r2SCAN run on tetragonal O4V2Zn, lithium atom occupying a vanadium lattice site (Li_V), 1 out of 8 (remark: doubtful: the run may have ended in a false, metastable or unconverged electronic or spin state) finished: substitutional energy = 0.3 eV
PBEsol run on Sr5Ga5Bi (P-6m2), Pb substituting for Bi, 1 in 4 finished: substitutional energy = 0.5 eV
r2SCAN+SOC run on potassium hafnium niobium oxide K2HfNbO6 (Fm-3m), barium atom occupying a potassium lattice site (Ba_K), 1 out of 8 (remark: doubtful: it includes the strain energy of another functional's geometry) finished: substitutional energy = -4.9 eV
r2SCAN run on Ca-Sc-In compound CaSc2In3 (P4/mmm), lanthanum atom occupying a calcium lattice site (La_Ca), 1 out of 4 finished: substitutional energy = -0.2 eV
r2SCAN run on indium iron fluoride InFeF3 (Pm-3m), mercury atom occupying an indium lattice site (Hg_In), 1 out of 8 (remark: doubtful: the cells may be in different spin or electronic states, so their differences needn't come from the stated change) finished: substitutional energy = -0.7 eV
r2SCAN run on W-Mo compound WMo9 (P4/mmm), tantalum atom occupying a tungsten lattice site (Ta_W), 1 out of 4 finished: substitutional energy = -0.6 eV
r2SCAN run on InGa7P8 (Amm2), N substituting for P (site 3 of 4), 1 in 16 finished: substitutional energy = 1.3 eV
WC run on Zr-Co-Sn compound Zr6CoSn2 (P-62m), hafnium atom occupying a zirconium lattice site (Hf_Zr) (13-fold site), 1 out of 18 (remark: doubtful: it includes the strain energy of another functional's geometry) finished: substitutional energy = 0.2 eV
LDA run on Mo-Co-Al compound Mo3Co3Al2 (R32), lead atom occupying an aluminum lattice site (Pb_Al), 1 out of 8 (remark: doubtful: it includes the strain energy of another functional's geometry) finished: substitutional energy = 2.3 eV
r2SCAN run on Cu2HgSe2SiTe2 (C2), sulfur atom occupying a tellurium lattice site (S_Te), 1 out of 8 finished: substitutional energy = -0.5 eV
r2SCAN+rVV10 run on NbNiSi (P4/nmm), Ge substituting for Si, 1 in 8 finished: substitutional energy = 0.7 eV
r2SCAN run on Ca2B2SiO7 (P-421m), Cl substituting for O (next to 2 B), 1 in 28 finished: substitutional energy = 9.0 eV
r2SCAN run on cesium silver gold chloride Cs2AgAuCl6 (I4/mmm), tellurium atom occupying a chlorine lattice site (Te_Cl) (next to 1 Ag), 1 out of 24 (remark: doubtful) finished: substitutional energy = 2.9 eV
optB88-vdW run on ZrIr2Pd (P4/mmm), W substituting for Zr, 1 in 8 (remark: doubtful: it includes the strain energy of another functional's geometry) finished: substitutional energy = 2.1 eV
optPBE-vdW run on AsCdGePSn (P1), sulfur atom occupying an arsenic lattice site (S_As), 1 out of 7 (remark: doubtful: it includes the strain energy of another functional's geometry) finished: substitutional energy = -0.7 eV
r2SCAN run on magnesium vanadium oxide MgVO3 (Cmcm), molybdenum atom occupying a vanadium lattice site (Mo_V), 1 out of 6 finished: substitutional energy = 3.1 eV
r2SCAN+SOC run on orthorhombic CuO2Sr, yttrium atom occupying a strontium lattice site (Y_Sr), 1 out of 8 (remark: doubtful: it includes the strain energy of another functional's geometry) finished: substitutional energy = -1.6 eV
SevenNet-0 (machine-learned potential) run on niobium selenide Nb5Se4 (I4/m), gadolinium atom occupying a niobium lattice site (Gd_Nb) (12-fold site), 1 out of 15 finished: substitutional energy = 1.0 eV
HSE06+D3(BJ) run on TaW2S6 (Cm), P substituting for S (site 1 of 6), 1 in 30 finished: substitutional energy = 2.1 eV
LAK run on Al2BeN4Si (I-42m), tin atom occupying an aluminum lattice site (Sn_Al), 1 out of 16 (remark: doubtful: it includes the strain energy of another functional's geometry) finished: substitutional energy = 6.9 eV
PET-OMat-S (machine-learned potential) run on Mg-Hf-In compound MgHf2In3 (Cmmm), aluminum atom occupying a magnesium lattice site (Al_Mg), 1 out of 6 finished: substitutional energy = 0.0 eV
r2SCAN+SOC run on Ca2Ni3GaSi4 (P-4m2), Hf substituting for Ca, 1 in 8 (remark: doubtful: it includes the strain energy of another functional's geometry) finished: substitutional energy = -0.2 eV
MACE-MPA-0 (machine-learned potential) run on Hf4Se7Te (P3m1), arsenic atom occupying a selenium lattice site (As_Se) (site 6 of 7), 1 out of 21 (remark: doubtful: it includes the strain energy of another functional's geometry) finished: substitutional energy = 2.0 eV
PBEsol run on Mg-Ga-Sn compound Mg9GaSn2 (P4/mmm), indium atom occupying a tin lattice site (In_Sn), 1 out of 8 finished: substitutional energy = 0.3 eV